First-principles data

bare W(110), reaction C4H11O3Si* + H2 → Si(nBu)(OH)3 + H* at a full inhibitor layer of butyltrihydroxysilane (bound by Si(nBu)(OH)3 → SiC4H11O3* + ½ H2; 5.4 per nm²), 1.48 nm² cell, gas at 10 Pa by transition-state theory on optB88-vdW//r2SCAN+rVV10 (remark: r2SCAN+rVV10 missed its lab check on layers' densities and losses; a higher saddle may lie on the way; may be too slow, as its settled product isn't used) -> lg(k_rev/s⁻¹), T = 250 °C 9.3, log10 of the reactive sticking probability at 250 °C -18.1
bare Ru(0001), reaction Ru(tmm)(CO)3 → Ru(tmm)(CO)2* + CO* (Ru(tmm)(CO)3 = tricarbonyl(trimethylenemethane)ruthenium) at a full inhibitor layer of (3-aminopropyl)triethoxysilane (bound by APTES → SiC9H22NO3* + ½ H2; 1.3 per nm²), less one molecule per cell,, 1.57 nm² cell, gas at 10 Pa by transition-state theory on optB88-vdW//r2SCAN+rVV10 (remark: not checked against measurements; from a constrained structure, not a true saddle; with estimated vibrations) -> lg(k_rev/s⁻¹), T = 250 °C 11.4, log10 of the reactive sticking probability at 250 °C 0.0
TiN (100), bare, reaction C2H5S* → C2H5* + S* at a full inhibitor layer of diethyl sulfide (bound by Et2S → C2H5S* + C2H5*; 2.2 per nm²), 1.78 nm² cell by transition-state theory on optB88-vdW//r2SCAN+rVV10 (remark: r2SCAN+rVV10 missed its lab check on layers' densities and losses; the products may lie far above their lowest places; the reference surface relaxed to a lower form; with estimated vibrations) -> lg(k_rev/s⁻¹), T = 250 °C 4.0
bare (111) face of copper, reaction Hf(OiPr)4 → C12H27HfO4* + H* (by C-H scission; Hf(OiPr)4 = tetraisopropoxohafnium) at a full inhibitor layer of butanethiol (bound by BuSH → C4H9S* + ½ H2; 6.1 per nm²), less one molecule per cell,, 1.48 nm² cell, gas at 10 Pa by transition-state theory on r2SCAN+rVV10 (remark: not checked against measurements; a surface atom is drawn up, over an unknown barrier; an unconfirmed saddle; with estimated vibrations) -> lg(k_rev/s⁻¹), T = 250 °C 8.5
bare (110) face of molybdenum, reaction Si(OH)(OtBu)3 → Si(OtBu)3* + OH* (Si(OH)(OtBu)3 = tris(tert-butoxy)(hydroxy)silane) at a full inhibitor layer of (dimethylamino)trimethylsilane (bound by SiMe3(NMe2) → SiC5H14N* + ½ H2; 2.0 per nm²), 1.54 nm² cell, gas at 10 Pa by transition-state theory on optB88-vdW//r2SCAN+rVV10 (remark: not checked against measurements; a product has no bond to the surface, and might desorb; from a constrained structure, not a true saddle; other bonds change too; the inhibitors move aside, over an unknown barrier; with estimated vibrations) -> lg(k_rev/s⁻¹), T = 250 °C -10.0
hydroxylated m-HfO2(-111) (2.3 terminal OH/nm², 2.3 bridging OH/nm²), reaction Ru(tmm)(CO)3 → RuC7H6O3* (in which the surface's O-H bond parts; Ru(tmm)(CO)3 = tricarbonyl(trimethylenemethane)ruthenium) at a full inhibitor layer of (dimethylamino)trimethylsilane (bound by SiMe3(NMe2) + H* → SiC3H9* + C2H7N; 3.1 per nm²), 1.31 nm² cell, gas at 10 Pa by transition-state theory on r2SCAN+rVV10 (remark: not checked against measurements; a higher saddle may lie on the way; other bonds change too; with estimated vibrations) -> lg(k_rev/s⁻¹), T = 250 °C 9.9
amorphous RuO2 film on Ru(0001) bearing 3.8 OH/nm² (model of the native oxide on Ru), reaction O-H* + Mo(NtBu)2(NMe2)2 → O-Mo(NtBu)2(NMe2)* + HNMe2 (Mo(NtBu)2(NMe2)2 = bis(tert-butylimido)bis(dimethylamido)molybdenum), 1.57 nm² cell, gas at 10 Pa by transition-state theory on rev-vdW-DF2//r2SCAN+rVV10 (remark: this method missed its lab check on sticking probabilities; a lower path may exist; its electronic state is in doubt; one patch of a glass that a learned potential made) -> lg(k_rev/s⁻¹), T = 250 °C 10.5, log10 of the reactive sticking probability at 250 °C 0.0
bare (0001) face of cobalt, reaction MoCl5 → MoCl4* + Cl* at a full inhibitor layer of butanal (bound by butanal → C4H7O* + ½ H2; 6.1 per nm²), 1.47 nm² cell, gas at 10 Pa by transition-state theory on rev-vdW-DF2//r2SCAN+rVV10 (remark: not checked against measurements; a product has no bond to the surface, and might desorb; an unconfirmed saddle; the inhibitors move aside, over an unknown barrier; with estimated vibrations) -> lg(k_rev/s⁻¹), T = 400 °C -3.6